Relaxed structures from a DFT study of interstitial Ni at the P core of the 90° Shockley partial in GaP (F-43m)

They can include metastable forms and reference structures, such as a clean host or a free molecule. Learned potentials proposed many of the starting structures, and made any amorphous part.

The defect in the dipole's cell (Ga288NiP288, charge -2), relaxed in r2SCAN:
577
Lattice="18.8726 -18.9398 0.0166 21.1277 18.9398 -0.0294 0 0 15.4207" pbc="T T T"
P 19.64 -16.177 0.044
Ga 21.842 -15.374 0.033
P 15.062 -13.02 0.025
P 21.741 -13.011 0.018
Ga 17.295 -12.229 0.023
P 10.552 -9.86 0.017
P 17.272 -9.86 0.014
Ga 12.798 -9.063 0.007
Ga 19.504 -9.071 0.008
P 19.547 -6.706 0.004
Ga 8.268 -5.875 0.018
Ga 15.099 -5.907 0.003
P 8.184 -3.513 0.021
Ga 3.676 -2.75 0.032
Ga 17.495 -2.759 -0.003
P 17.821 -0.408 -0.004
P 36.741 -0.427 0.025
P 34.068 2.722 0.004
Ga 15.99 3.613 -0.01
Ga 36.298 3.555 0.011
P 29.412 5.883 -0.018
Ga 31.666 6.683 -0.013
P 24.95 9.079 -0.013
Ga 13.883 9.805 -0.017
Ga 20.506 9.867 -0.014
Ga 27.185 9.876 -0.01
P 13.868 12.14 -0.008
P 20.479 12.223 -0.011
P 27.167 12.243 -0.01
Ga 22.69 13.022 -0.007
P 22.593 15.38 0
Ga 18.146 16.146 -0.011
Ga 30.636 -2.948 0.072
P 3.337 -0.395 0.105
Ga 1.097 0.402 0.077
Ga 7.603 0.399 0.058
Ga 13.376 0.593 0.233
P 31.184 -0.657 0.417
Ga 11.158 0.593 1.3
P 33.159 -0.658 1.44
P 11.774 -3.432 1.792
P 10.544 2.838 1.826
P 25.038 -12.969 1.915
Ga 20.63 -12.227 1.946
P 13.9 -9.891 1.943
P 20.608 -9.865 1.935
P 27.213 -9.842 1.906
Ga 16.143 -9.085 1.944
Ga 22.824 -9.059 1.929
Ga 29.43 -9.11 1.918
Ga 9.434 -9.031 1.948
P 29.424 -6.774 1.921
P 16.192 -6.708 1.943
P 22.864 -6.701 1.923
P 9.451 -6.632 1.94
Ga 18.44 -5.92 1.933
Ga 25.084 -5.912 1.915
Ga 11.71 -5.821 1.878
P 18.572 -3.553 1.933
P 25.19 -3.552 1.911
Ga 33.758 -2.946 1.852
Ga 27.414 -2.783 1.913
Ga 14.122 -2.701 1.903
Ga 20.824 -2.749 1.916
P 21.138 -0.395 1.9
P 27.67 -0.422 1.857
Ga 16.819 0.396 1.943
Ga 23.411 0.407 1.855
P 4.075 2.769 1.94
P 17.027 2.761 1.915
P 23.669 2.764 1.887
Ga 32.775 3.415 1.905
Ga 25.942 3.536 1.876
Ga 6.24 3.623 1.898
Ga 19.241 3.557 1.915
Ga 12.706 3.678 1.892
P 32.766 5.826 1.917
P 19.351 5.917 1.912
P 26.033 5.911 1.895
P 12.756 6.005 1.912
Ga 14.973 6.721 1.915
Ga 21.571 6.716 1.912
Ga 28.287 6.698 1.914
Ga 8.363 6.759 1.871
P 14.985 9.059 1.918
P 21.612 9.078 1.915
P 28.323 9.084 1.914
Ga 17.193 9.832 1.906
Ga 23.837 9.876 1.916
P 17.169 12.177 1.892
P 23.819 12.24 1.922
Ga 19.359 12.999 1.914
Ga 26.046 13.049 1.925
P 19.259 15.355 1.918
Ga 21.446 16.165 1.922
P 16.304 -16.2 1.965
Ga 18.523 -15.385 1.972
P 18.41 -13.025 1.953
Ga 13.891 -12.289 1.956
Ga 31.647 -6.1 1.959
P 31.619 -3.787 1.995
P 4.84 -3.526 1.962
Ga 7.07 -2.68 1.989
P 14.626 -0.384 1.972
Ga 4.477 0.415 2.007
Ga 29.856 0.38 2.04
Ga 37.745 0.385 1.977
P 30.42 2.694 1.953
P 21.123 18.524 1.95
P 6.759 -0.323 2.113
P 11.312 -0.348 3.523
Ga 32.863 0.189 3.642
Ga 26.133 -9.058 3.84
P 26.156 -6.707 3.843
P 12.81 -6.647 3.837
Ga 21.769 -5.915 3.848
P 34.883 -3.65 3.797
P 21.899 -3.553 3.841
Ga 24.13 -2.749 3.838
Ga 10.758 -2.643 3.771
P 24.403 -0.392 3.817
Ga 20.059 0.4 3.848
Ga 26.636 0.418 3.809
P 13.733 2.768 3.807
P 20.329 2.758 3.835
P 27.009 2.761 3.832
P 7.281 2.896 3.845
Ga 15.941 3.547 3.838
Ga 22.57 3.559 3.825
Ga 9.475 3.67 3.771
P 16.038 5.908 3.842
P 22.683 5.925 3.832
P 9.463 6.009 3.789
Ga 18.251 6.695 3.84
Ga 24.924 6.718 3.83
Ga 11.667 6.76 3.837
P 11.665 9.093 3.835
P 18.284 9.052 3.839
P 24.971 9.093 3.838
Ga 20.494 9.855 3.842
Ga 27.212 9.906 3.845
P 20.464 12.213 3.846
P 27.222 12.294 3.845
Ga 16.068 12.946 3.812
Ga 22.676 13.01 3.847
P 19.648 -16.179 3.894
Ga 21.851 -15.372 3.884
P 15.007 -13.128 3.884
P 21.745 -13.011 3.87
Ga 17.25 -12.284 3.878
Ga 23.95 -12.206 3.857
P 10.547 -9.876 3.872
P 17.252 -9.904 3.866
P 23.922 -9.848 3.853
Ga 19.487 -9.095 3.861
Ga 12.782 -9.046 3.86
P 19.541 -6.726 3.854
Ga 28.373 -5.951 3.85
Ga 15.075 -5.884 3.866
Ga 8.34 -5.773 3.875
P 28.432 -3.598 3.852
P 15.174 -3.511 3.872
P 8.366 -3.359 3.882
Ga 30.645 -2.864 3.914
Ga 3.647 -2.761 3.878
Ga 17.465 -2.745 3.856
P 36.765 -0.462 3.946
P 3.32 -0.402 3.881
P 17.808 -0.395 3.902
Ga 1.088 0.399 3.881
Ga 13.521 0.388 3.882
P 33.853 2.607 3.867
Ga 36.235 3.402 3.87
Ga 29.306 3.521 3.888
P 29.382 5.898 3.859
Ga 31.647 6.661 3.853
Ga 13.89 9.811 3.855
P 13.881 12.139 3.87
P 22.571 15.368 3.851
Ga 18.172 16.137 3.864
P 30.712 -0.493 3.998
Ga 7.742 0.592 4.108
Ni 34.994 0.705 4.296
Ga 9.956 0.587 5.169
P 33.942 -0.585 5.66
Ga 23.339 0.417 5.747
P 10.519 2.836 5.68
Ga 12.72 3.588 5.742
Ga 8.371 6.757 5.73
P 16.306 -16.221 5.836
Ga 18.518 -15.389 5.819
P 18.408 -13.028 5.805
P 25.04 -12.966 5.795
Ga 13.878 -12.295 5.803
Ga 20.629 -12.229 5.796
P 13.896 -9.898 5.781
P 20.604 -9.866 5.789
P 27.228 -9.836 5.762
Ga 16.138 -9.096 5.789
Ga 22.82 -9.059 5.776
Ga 29.442 -9.077 5.774
Ga 9.432 -9.038 5.8
P 16.193 -6.722 5.779
P 22.858 -6.701 5.775
P 29.453 -6.738 5.774
P 9.448 -6.639 5.8
Ga 31.667 -5.988 5.803
Ga 18.438 -5.93 5.779
Ga 25.078 -5.908 5.769
Ga 11.705 -5.826 5.782
P 31.685 -3.654 5.838
P 4.815 -3.552 5.795
P 18.569 -3.566 5.771
P 25.179 -3.551 5.768
P 11.76 -3.432 5.779
Ga 33.889 -2.903 5.778
Ga 20.816 -2.76 5.766
Ga 27.399 -2.761 5.779
Ga 7.03 -2.695 5.79
Ga 14.079 -2.681 5.821
P 21.115 -0.405 5.768
P 27.638 -0.406 5.75
Ga 4.312 0.404 5.837
Ga 16.667 0.401 5.825
Ga 37.848 0.359 5.85
P 30.393 2.685 5.826
P 4.067 2.773 5.798
P 17.009 2.755 5.77
P 23.645 2.77 5.763
Ga 32.736 3.416 5.824
Ga 19.236 3.543 5.762
Ga 6.243 3.624 5.793
Ga 25.907 3.564 5.768
P 32.753 5.827 5.789
P 12.748 5.943 5.75
P 19.349 5.907 5.765
P 26.019 5.93 5.77
Ga 14.959 6.704 5.771
Ga 21.572 6.705 5.763
Ga 28.274 6.707 5.792
P 14.979 9.05 5.783
P 21.61 9.068 5.767
P 28.317 9.09 5.78
Ga 17.185 9.842 5.765
Ga 23.835 9.863 5.768
P 17.157 12.192 5.763
P 23.81 12.225 5.77
Ga 19.357 12.996 5.781
Ga 26.034 13.029 5.769
P 19.264 15.347 5.796
Ga 21.454 16.165 5.787
P 21.22 18.53 5.814
P 6.497 -0.379 5.862
P 14.374 -0.327 5.939
Ga 29.884 0.339 6.012
P 9.801 -0.371 7.372
Ga 10.407 -2.666 7.618
Ga 9.49 3.642 7.623
P 19.647 -16.18 7.748
Ga 21.845 -15.373 7.738
P 15.045 -13.046 7.732
P 21.744 -13.011 7.723
Ga 17.277 -12.242 7.731
Ga 23.939 -12.181 7.71
P 10.543 -9.873 7.732
P 17.262 -9.872 7.721
P 23.917 -9.833 7.704
Ga 12.788 -9.074 7.711
Ga 19.493 -9.079 7.716
Ga 26.132 -9.059 7.688
P 12.836 -6.689 7.688
P 19.535 -6.715 7.712
P 26.155 -6.712 7.691
Ga 28.37 -5.952 7.696
Ga 8.267 -5.875 7.728
Ga 15.093 -5.913 7.709
Ga 21.764 -5.916 7.703
P 34.878 -3.663 7.749
P 21.879 -3.555 7.7
P 28.439 -3.612 7.685
P 8.184 -3.513 7.73
P 15.22 -3.55 7.703
Ga 3.678 -2.754 7.739
Ga 17.488 -2.764 7.703
Ga 24.106 -2.75 7.688
P 17.814 -0.413 7.703
P 24.354 -0.392 7.688
Ga 20.042 0.4 7.687
Ga 26.582 0.409 7.652
P 34.02 2.678 7.701
P 7.332 2.785 7.699
P 20.314 2.756 7.695
P 26.997 2.753 7.701
P 13.804 2.891 7.695
Ga 36.255 3.522 7.715
Ga 15.996 3.61 7.699
Ga 22.553 3.561 7.696
P 22.67 5.923 7.697
P 29.381 5.886 7.73
P 9.459 5.985 7.652
P 16.068 5.952 7.698
Ga 11.67 6.734 7.673
Ga 18.273 6.723 7.692
Ga 24.908 6.713 7.704
Ga 31.643 6.664 7.72
P 11.668 9.072 7.674
P 18.297 9.073 7.693
P 24.949 9.078 7.703
Ga 13.876 9.841 7.705
Ga 20.508 9.863 7.698
Ga 27.186 9.87 7.712
P 13.859 12.184 7.728
P 20.479 12.217 7.704
P 27.167 12.24 7.704
Ga 16.066 12.949 7.709
Ga 22.69 13.017 7.703
P 22.596 15.374 7.71
Ga 18.152 16.156 7.727
Ga 30.627 -2.791 7.76
P 31.034 -0.52 7.821
P 3.358 -0.397 7.81
P 36.764 -0.425 7.761
Ga 34.472 0.328 7.772
Ga 1.128 0.401 7.784
Ga 7.602 0.399 7.765
Ga 29.306 3.501 7.759
Ga 13.38 0.592 7.94
Ga 11.159 0.593 9.006
P 11.772 -3.433 9.501
P 27.63 -0.442 9.541
P 10.545 2.839 9.534
P 25.04 -12.969 9.623
Ga 20.635 -12.226 9.649
P 13.9 -9.882 9.647
P 20.607 -9.864 9.641
P 27.222 -9.841 9.611
Ga 22.821 -9.064 9.635
Ga 29.446 -9.109 9.616
P 29.447 -6.778 9.61
P 22.854 -6.708 9.628
Ga 18.435 -5.92 9.642
Ga 25.073 -5.925 9.617
Ga 11.71 -5.822 9.585
P 18.558 -3.556 9.645
P 25.163 -3.569 9.608
Ga 20.804 -2.753 9.63
Ga 27.381 -2.798 9.592
Ga 33.79 -2.766 9.647
Ga 14.121 -2.703 9.612
P 33.392 -0.478 9.638
P 21.071 -0.396 9.638
Ga 23.308 0.418 9.617
P 4.075 2.769 9.648
P 17.027 2.756 9.626
P 23.646 2.769 9.629
Ga 32.821 3.38 9.642
Ga 6.241 3.623 9.606
Ga 19.24 3.554 9.627
Ga 25.922 3.551 9.639
Ga 12.708 3.68 9.6
P 32.777 5.809 9.632
P 19.351 5.914 9.621
P 26.023 5.922 9.636
P 12.756 6.008 9.62
Ga 14.973 6.726 9.623
Ga 21.57 6.716 9.626
Ga 8.367 6.76 9.577
P 14.985 9.067 9.625
P 21.613 9.077 9.628
P 28.322 9.078 9.643
Ga 17.194 9.839 9.627
Ga 23.836 9.878 9.63
P 17.171 12.182 9.632
P 23.82 12.242 9.634
Ga 19.361 13.001 9.631
Ga 26.047 13.051 9.636
P 19.272 15.353 9.641
Ga 21.455 16.167 9.636
P 16.31 -16.187 9.667
Ga 18.523 -15.379 9.668
P 18.418 -13.018 9.655
Ga 13.891 -12.275 9.66
Ga 16.143 -9.08 9.651
Ga 9.432 -9.031 9.661
P 16.188 -6.705 9.651
P 9.45 -6.632 9.651
Ga 31.633 -5.96 9.676
P 31.612 -3.619 9.723
P 4.842 -3.525 9.673
Ga 7.071 -2.679 9.699
P 14.624 -0.386 9.683
Ga 29.897 0.29 9.709
Ga 4.483 0.416 9.719
Ga 16.819 0.392 9.655
Ga 37.817 0.392 9.669
P 30.462 2.634 9.674
Ga 28.285 6.688 9.665
P 21.171 18.528 9.653
P 6.763 -0.321 9.823
P 11.308 -0.347 11.232
Ga 26.606 0.376 11.45
Ga 34.558 0.354 11.429
Ga 26.116 -9.098 11.544
P 26.12 -6.76 11.544
P 12.811 -6.64 11.546
Ga 28.342 -6.067 11.533
P 28.343 -3.753 11.505
Ga 24.117 -2.758 11.534
Ga 10.758 -2.643 11.481
P 24.378 -0.401 11.532
P 13.73 2.769 11.517
Ga 15.938 3.544 11.547
Ga 9.475 3.67 11.48
P 16.037 5.904 11.547
P 9.463 6.009 11.499
Ga 18.251 6.689 11.549
Ga 11.668 6.761 11.546
P 18.289 9.043 11.549
P 11.665 9.095 11.544
Ga 16.063 12.977 11.549
P 19.644 -16.175 11.599
Ga 21.848 -15.375 11.592
P 15.07 -13.023 11.584
P 21.74 -13.017 11.577
Ga 17.297 -12.23 11.582
Ga 23.943 -12.221 11.565
P 10.551 -9.873 11.581
P 17.275 -9.865 11.574
P 23.907 -9.869 11.56
Ga 19.504 -9.075 11.569
Ga 12.786 -9.037 11.566
P 19.546 -6.713 11.564
Ga 15.077 -5.88 11.577
Ga 21.771 -5.913 11.555
Ga 8.341 -5.77 11.585
P 21.889 -3.553 11.551
P 34.873 -3.619 11.553
P 15.172 -3.509 11.585
P 8.366 -3.357 11.593
Ga 3.652 -2.757 11.59
Ga 17.462 -2.745 11.573
P 3.327 -0.398 11.598
P 17.79 -0.394 11.628
P 36.798 -0.414 11.603
Ga 1.098 0.405 11.597
Ga 13.518 0.388 11.594
Ga 20.032 0.404 11.589
P 27.052 2.718 11.556
P 34.079 2.711 11.554
P 20.317 2.76 11.557
P 7.28 2.897 11.556
Ga 29.399 3.432 11.611
Ga 36.295 3.549 11.558
Ga 22.554 3.568 11.552
P 29.414 5.842 11.591
P 22.676 5.933 11.553
Ga 24.914 6.732 11.554
Ga 31.666 6.664 11.555
P 24.968 9.104 11.556
Ga 13.884 9.832 11.551
Ga 20.496 9.855 11.554
Ga 27.21 9.915 11.56
P 13.873 12.168 11.557
P 20.471 12.213 11.558
P 27.222 12.301 11.558
Ga 22.679 13.015 11.559
P 22.578 15.373 11.564
Ga 18.163 16.166 11.563
Ga 30.476 -2.901 11.665
Ga 7.738 0.593 11.822
P 29.914 -0.599 12.119
Ga 9.954 0.587 12.883
P 27.88 -0.587 13.175
P 33.535 -0.44 13.349
Ga 27.37 -2.887 13.414
Ga 33.763 -2.811 13.449
P 10.517 2.836 13.391
Ga 8.367 6.747 13.443
P 16.309 -16.18 13.531
Ga 18.526 -15.381 13.529
P 18.418 -13.017 13.515
P 25.034 -12.972 13.507
Ga 13.938 -12.223 13.507
Ga 20.635 -12.228 13.508
P 20.605 -9.865 13.499
P 13.921 -9.847 13.494
P 27.219 -9.849 13.474
Ga 16.163 -9.066 13.501
Ga 22.819 -9.068 13.486
Ga 29.436 -9.1 13.49
Ga 9.435 -9.033 13.505
P 29.435 -6.765 13.486
P 16.206 -6.699 13.492
P 22.85 -6.712 13.484
P 9.45 -6.636 13.51
Ga 31.651 -6.033 13.502
Ga 18.451 -5.916 13.492
Ga 25.07 -5.943 13.472
Ga 11.707 -5.824 13.494
P 31.627 -3.701 13.527
P 18.579 -3.556 13.487
P 25.15 -3.589 13.464
P 4.816 -3.547 13.509
P 11.76 -3.431 13.491
Ga 20.827 -2.753 13.483
Ga 7.031 -2.693 13.504
Ga 14.078 -2.681 13.535
P 21.133 -0.4 13.49
Ga 16.656 0.403 13.547
Ga 23.364 0.417 13.466
Ga 37.824 0.403 13.529
P 30.687 2.689 13.545
P 4.061 2.773 13.511
P 17.001 2.756 13.484
P 23.658 2.772 13.473
Ga 19.226 3.545 13.478
Ga 32.93 3.531 13.482
Ga 6.239 3.62 13.505
Ga 12.717 3.589 13.453
Ga 25.926 3.556 13.45
P 12.744 5.945 13.462
P 19.344 5.906 13.477
P 26.028 5.925 13.475
P 32.834 5.905 13.485
Ga 14.957 6.701 13.473
Ga 21.563 6.711 13.477
Ga 28.286 6.702 13.485
P 14.979 9.046 13.473
P 21.608 9.073 13.48
P 28.322 9.087 13.485
Ga 17.188 9.828 13.471
Ga 23.831 9.872 13.481
P 17.17 12.174 13.462
P 23.811 12.233 13.483
Ga 19.36 13.002 13.484
Ga 26.035 13.037 13.48
P 19.269 15.36 13.489
Ga 21.457 16.174 13.496
P 21.194 18.54 13.52
P 6.495 -0.377 13.579
Ga 4.307 0.405 13.556
P 14.366 -0.326 13.654
Ga 31.342 0.376 13.682
P 9.801 -0.371 15.085
Ga 10.408 -2.666 15.331
P 24.531 -0.397 15.324
Ga 26.838 0.398 15.263
Ga 34.535 0.389 15.273
P 27.088 2.749 15.346
Ga 9.488 3.64 15.335
Ga 23.937 -12.182 15.424
P 23.915 -9.834 15.418
Ga 26.131 -9.062 15.401
P 12.841 -6.681 15.403
P 26.153 -6.712 15.405
Ga 28.371 -5.961 15.411
Ga 21.779 -5.909 15.416
P 34.865 -3.658 15.358
P 28.413 -3.604 15.393
P 15.225 -3.545 15.417
P 21.908 -3.545 15.411
Ga 24.146 -2.747 15.396
Ga 20.053 0.401 15.402
P 7.33 2.784 15.411
P 20.315 2.758 15.404
P 13.801 2.892 15.407
Ga 29.399 3.494 15.401
Ga 22.554 3.564 15.395
P 22.669 5.925 15.403
P 9.456 5.982 15.366
P 16.063 5.954 15.406
Ga 11.666 6.731 15.389
Ga 18.271 6.719 15.403
Ga 24.908 6.714 15.4
P 11.662 9.069 15.395
P 18.299 9.066 15.4
Ga 16.063 12.936 15.38
